Simulation summary

With HSE, we obtain for Co replacing Hf (Co_Hf) in tetragonal HfO2 (remark: this charge state isn't settled) a r_min(Co–O), charge state q = +7 of 1.74 Å, a Co displacement from the ideal lattice site, charge state +7 of 0.42 Å, a r_min(Co–O), charge state q = +5 of 1.77 Å, a Co displacement from the ideal lattice site, charge state +5 of 0.54 Å, a r_min(Co–O), charge state q = -1 of 1.90 Å and a Co displacement from the ideal lattice site, charge state -1 of 0.05 Å. Calculations on the reaction Ge-Ge + NH3 → Ge-NH2 + H-Ge of one molecule with one Ge-Ge bond in GeSe in non-crystalline form (minimum from a search over such bonds) with PBE0-D3(BJ) on r²SCAN+rVV10 geometries (remark: barely checked against measurements; a learned potential made the glass; probably about 0.2 eV too low, to judge by coupled cluster on molecules) yield a transition state energy ETS (referenced to the free gas and pristine glass) of 1.05 eV. With HISS, we obtain for Zn on Al's site next to interstitial H in α-Al2O3 (space group R-3c) (net spin 2 μB at charge +2 and 1 μB at charge +1) (remark: it has rearranged away from the named sites; one vibration describes it poorly; such values missed their lab check) an effective phonon energy ħΩ in charge state +2, along the +2/+1 configuration coordinate of 22 meV, a SHR in charge state +1, from the geometry of charge state +2 of 62, an effective phonon energy ħΩ in charge state +1, along the +2/+1 configuration coordinate of 21 meV and a FWHM at 0 K of the luminescence from electron capture by a centre of charge +2 of 0.57 eV. With r²SCAN+rVV10, we obtain for Sr-doped polar orthorhombic Hf0.5Zr0.5O2 (Pca2₁) with Sr on 3.12% of cation sites and charge-compensating vacancies on 1.56% of O sites (lattice-matched to the polar phase's (111) plane under +2% biaxial strain, own minimum-energy orientation, cation disorder from a single Zr16Hf15SrO63 SQS) an average effective coordination number of O of 3.3 and an average bond length lav of O of 2.146 Å. With LAK on r²SCAN geometries, we obtain for InGaZnO4 (space group R3m) doped with 1.4×10²¹ cm⁻³ Ce on 11.1% of the In sites (periodically doped crystal, Ga and Zn segregated by layer, neutral dopants, cell held at the pristine r2SCAN size and shape, no spin-orbit interaction) (remark: the same calculation in HSE06 missed its lab check; dopant states pin the Fermi level, so the carrier count is an estimate) a calculated bandgap shift upon doping, measured between the host-like band edges of 0.157 eV. Calculations on Tc replacing In (Tc_In) in cubic In2O3 (charge +2, spin 1, on the In site with 6 O at a mean 2.19 Å, about C2 symmetry, nucleus: In with 6 O at 2.10 to 2.37 Å, 3.41 Å from the atom with the most spin, mean of 2 alike) with HSE yield a ¹¹⁵In nuclear quadrupole coupling constant of -82.2 MHz, an EFG asymmetry parameter η of 0.64, a Voronoi spin population of the atom of 0.005 electrons, a site-projected net spin of s character (PAW sphere) of 0.003 electrons and a p-projected spin magnetization within the atom's PAW sphere of 0.002 electrons. With HSE, we obtain for C on N's site with added H near the interface of Al2O3 on GaN(0001) (6.1 Å inside GaN from interface 2, Al2O3/GaN on the (000-1) N face) (remark: one site in one model; the passivant doesn't stay bonded at the defect; this method missed its lab check) a Fermi contact term of the C-13 hyperfine interaction on the highest-spin-density atom, charge state +1 of 34.6 MHz. With r²SCAN, we obtain for the H-vacancy pair (H_i–V_S) in sphalerite (ZnS) (charge -1, C2v symmetry, local vibrational mode: the 2nd highest of 3, a bend or wag of H across its bonds to Zn and Zn) (remark: the cell may be too small) a Δω_harm (H→D at the defect) of -188.6 1/cm and a harmonic isotopic frequency ratio ω_H/ωD (D substituted for the H atom of the defect) of 1.395.